Calculated properties

AuNi2Zn in P4/mmm was studied in HISS (remark: doubtful: the cell isn't fully relaxed), where its transverse speed of sound in a polycrystal equals 1.602 km/s and its elastic Debye temperature equals 224.2 K.